Simulation summary

We ran GGA-PBE on PbHf2O5 (space group Amm2, orthorhombic) and found that its ΔEf is -2.82 eV atom⁻¹.
When CsAuHfSe2S (space group Cmcm) (no spin) is calculated with r2SCAN meta-GGA, the ΔEf is -1.19 eV atom⁻¹.
When RbOsOF4 (space group P4/m, tetragonal) is calculated with r2SCAN meta-GGA, the density is 5.04 g/cm^3, the formation energy with respect to competing phases is -51 meV atom⁻¹ and the atomization energy per atom is 4.43 eV atom⁻¹.
When Co7O8 (space group I-4m2, tetragonal) is calculated with r²SCAN+U, the density is 4.85 g/cm^3.
We ran r2SCAN meta-GGA on NiAlSi (space group I4/mmm, tetragonal) and found that its cell volume per atom is 13.8 Å3/atom.
In the lab, GaTe (C2/m) shows a formation enthalpy of -78 kJ/mol, or -0.40421 eV/atom (298 K, calorimetry). We ran r²SCAN+D3 on GaTe (space group R3m) and found that its ΔEf is -0.42 eV atom⁻¹.
We ran r²SCAN+U on SrCrO3 (space group P1) and found that its total magnetic moment per atom is 0.00 μB/atom.
When La2Ga2VO7F (space group P4bm) is calculated with r²SCAN+U, the ΔEf is -2.80 eV atom⁻¹.